[rev-vdW-DF2] BO adsorbed on Si-terminated tetragonal MoSi2(112): shortest adsorbate-to-substrate B–Si bond distance = 2.05 Å, shortest adsorbate-to-substrate B–Mo bond distance = 2.18 Å, shortest adsorbate-to-substrate O–Si bond distance = 1.77 Å, B–O bond length in the adsorbate = 1.34 Å